Simulation summary

crystal & symmetry & case & method & remark & result \\
\hline
interstitial H in non-crystalline InGaZnO₄ & - & 5-site average, local environment 1 In + 1 Ga & HSE06 hybrid DFT & a learned potential made the glass; not checked against measurements; in r2SCAN it would probably ionise first at some sites; a larger cell would probably lower r2SCAN's barrier at most sites & easiest single-hop barrier for conversion of metal-bound hydrogen to hydroxyl, charge state -1 1.17 eV \\
MoOF₂ adsorbed on Mo(110) with an O precoverage of 10.7 nm⁻² & - & 1.12 nm² surface supercell & RPBE//rev-vdW-DF2 & the same calculation in rev-vdW-DF2 missed its lab check on clean surfaces; the layer rearranges into a higher form than its reference, and a lower one may exist; an adsorbed state may be short-lived; the layer has a lower arrangement that the search missed & E_ads (negative if bound) -1.57 eV; change in adsorption energy relative to the clean surface (positive = weaker binding) 1.52 eV \\
In-Ga-Zn oxide (amorphous, 4:2:3 metal atomic ratio) & - & In atom (bonded to 6 O; 3.51 Å from the defect) at an O vacancy holding one H (charge +1; as H on metal; the missing O was bonded to 1 In, 1 Ga and 2 Zn; nearest metals Zn at 1.8 Å, Zn at 2.1 Å, In at 2.5 Å, Ga at 2.9 Å and Zn at 3.4 Å) & r2SCAN meta-GGA & not checked against measurements; a learned potential made the glass; without the cell's charged background, about 0.2 eV higher per unit of positive charge; with the core hole its sign may differ & initial-state ΔBE(In 1s) vs. the In mean in the defect-free film 0.66 eV; In 1s BE shift (initial state only, same atom, defective minus pristine) -0.03 eV \\
gaseous SnHCl⁺ & - & doublet, rearranged, cation of: chlorohydridotin & ωB97X-D3(BJ) & - & charge on the Sn atom from Hirshfeld population analysis (HPA) 0.68 e; charge on the H atom from Hirshfeld population analysis (HPA) 0.19 e; charge on the Cl atom from Hirshfeld population analysis (HPA) 0.12 e; unpaired spin population on tin from Hirshfeld analysis 0.96; unpaired spin population on hydrogen from Hirshfeld analysis 0.01; unpaired spin population on chlorine from Hirshfeld analysis 0.03 \\
α-Al₂O₃ & - & vacancy-mediated F diffusion on the O sublattice, path: the lowest for long-range travel, charge +3 & DFT (PBEsol) & the pair may not be bound; a rival form or path lies close; not checked against measurements & minimum eigenvalue of ΔPij = Pij(saddle) − ⟨Pij(ground state)⟩, averaged over orientations, P being the elastic dipole tensor (positive for expansion) -4.5 eV; second-largest eigenvalue of the migration dipole tensor P_sad − ⟨Pgs⟩, ground state averaged over its orientations, positive sign for dilation 1.9 eV; max. principal value of the migration dipole tensor, transition state minus orientational average of the ground state (> 0 for expansion) 11.3 eV \\
AlN (wurtzite), Sc content 41.7% of cation sites & - & film orientation (0001), biaxial strain -1%, one Al₂₈Sc₂₀N₄₈ SQS, switching path: uniform, via layered hexagonal & r²SCAN+rVV10 & this method missed its lab check; real films switch at far lower fields & ideal coercive field from the steepest point of the switching energy profile, forward 22.1 MV/cm; intrinsic coercive field from max. dE/dP along the path, backward switching 22.3 MV/cm \\
reaction Ru(MeCp)2(g) + CH3CH(CH3)OH(g) → Ru(s) + CH3C(CH3)O(g) + 4 CH3CCH(g) & - & - & optB88-vdW//rev-vdW-DF2 & this method missed its lab check, putting depositions too far uphill & ΔE_elec of reaction 6.89 eV; Gibbs free energy of reaction at 200 °C and 1 bar partial pressure of each gas 3.62 eV; Gibbs free energy of reaction at 300 °C and 1 bar partial pressure of each gas 3.01 eV; Gibbs free energy of reaction at 400 °C and 1 bar partial pressure of each gas 2.41 eV \\
amorphous MoO₃ with 4.1 OH/nm² (model of the native oxide on Mo) & - & inhibitor layer of 3-hexyne (bound by hexyne + H* → C6H11*), 1.46 nm² periodic slab, molecular surface concentration 0.7 nm⁻² & r²SCAN+rVV10 & one patch of a glass that a learned potential made & van der Waals surface coverage 0.24; maximum gap diameter, d_max 8.4 Å; mean vertical distance from the surface to the molecules' topmost atoms 1.8 Å \\
TiN & Fm-3m & slip by 1/2[1-10] on the (110) plane, ε∥ = +2% (biaxial, in-plane, tension positive) & r2SCAN meta-GGA & not checked against measurements & unstable stacking energy, atoms relaxed only perpendicular to the fault plane 1304 mJ/m²; position of the unstable stacking fault as a fraction of the slip vector (normal relaxation only) 0.42; theoretical shear strength from the maximum slope of the γ-surface slip path, with relaxation only perpendicular to the slip plane 21.97 GPa \\
ZrO₂ in the polar orthorhombic Pca2_1 structure with Gd replacing 6.25% and Ti replacing 3.12% of the cations, charge-balanced by vacancies on 1.56% of the O sites & - & at zero stress, single quasirandom Zr₂₉Gd₂TiO₆₃ supercell without domain walls, tensor axes: 1 long axis, 3 along P (P = 0 in fluorite) & r²SCAN+rVV10 & not checked against measurements & piezoelectric strain coefficient d33,f of a laterally clamped film, along c -3.91 pm/V \\
SiC & P63mc & Zr on Si's site at the stacking fault (4,1) on (0001), 4H polytype, Zhdanov numbers counted towards the Si face, charge 0 & PBEsol on rescaled r²SCAN geometries (VASP) & not checked against measurements & segregation energy at the site closest to the fault plane (relative to the bulk cubic site, negative if bound) 0.180 eV; segregation energy at the most favorable site near the fault (relative to the bulk cubic site, negative if bound) 0.010 eV \\
AlSb & - & W interstitial & DD-RSH-CAM & this charge state isn't settled & minimum W–Al interatomic distance in charge state +2 2.67 Å; minimum W–Al interatomic distance in charge state +1 2.63 Å \\
adsorbate-free anatase TiO₂(101) & - & ordered monolayer of the amine C10H6F17N (R-NH2 → RNH2*, R = 1H,1H,2H,2H-perfluorodecyl), surface density 3.45 molecules per nm², 2 in each cell & rev-vdW-DF2 & this kind of calculation missed its lab check; such changes were mostly too negative & ΔΦ (vacuum level shift, no band bending) -0.98 eV \\
gas-phase reaction Ga(NEtMe)3 + H2S → Ga(NEtMe)2(SH) + HNEtMe & - & - & ωB97M-V//PBE0-D3(BJ) & not checked against measurements & reaction enthalpy at 298 K -59.6 kJ mol⁻¹; Gibbs free energy change of the reaction at 298 K and 1 bar -70 kJ mol⁻¹; Gibbs free energy change of the reaction at 500 K and 1 bar -78 kJ mol⁻¹; Gibbs free energy change of the reaction at 700 K and 1 bar -86 kJ mol⁻¹ \\
GaAs & - & As-on-Ga antisite defect paired with the H interstitial, charge-state-specific ground-state geometry & HSE06 hybrid DFT & - & defect level E(+1/-1) − Ev, hydrostatic strain with ΔV/V₀ = -1.5% 1.096 eV; defect level E(+1/-1) − Ev, hydrostatic strain with ΔV/V₀ = +1.5% 1.080 eV; thermodynamic transition level +1/-1 above the valence band edge for -2% biaxial strain on (001), in the most stable defect orientation 1.007 eV; thermodynamic transition level +1/-1 above the valence band edge for +2% biaxial strain on (001), in the most stable defect orientation 0.928 eV; defect level E(+1/-1) − Ev in the most stable orientation, uniaxially stressed along [110] to -1% strain 1.040 eV; defect level E(+1/-1) − Ev in the most stable orientation, uniaxially stressed along [110] to +1% strain 1.061 eV \\
clean (111) surface of copper & - & reaction [C6H5S]* + HfCl4 → Cl* + [C6H5S]HfCl3 at a full inhibitor layer of benzenethiol (bound by PhSH → C6H5S* + ½ H2; 5.4 per nm²), less one molecule per cell,, 1.48 nm² surface unit cell & r²SCAN+rVV10 & not checked against measurements; from a constrained structure, not a true saddle; the products lie above the transition state; the top may be a constrained point on the way into the layer & ETS − E(separated reactants) 0.44 eV \\